DFT results

Q: What does DFT (PBEsol) give for a substitutional lead impurity at the indium site (Pb(In)) in rhombohedral Ti₅In₂N₃ (space group R-3m) (1 of 8 replaced)?
A: The substitution energy is 0.71 eV.